We ran DD-RSH-CAM on Re on Ca's site in CaF2 (space group Fm-3m) and found that its distance from the Re atom to its nearest neighbour, F (charge -2) is 1.97 Å, its displacement of the Re atom from the lattice site (charge -2) is 1.00 Å, its distance from the Re atom to its nearest neighbour, F (charge -3) is 2.45 Å, its displacement of the Re atom from the lattice site (charge -3) is 0.84 Å, its distance from the Re atom to its nearest neighbour, F (charge -4) is 2.82 Å and its displacement of the Re atom from the lattice site (charge -4) is 0.82 Å.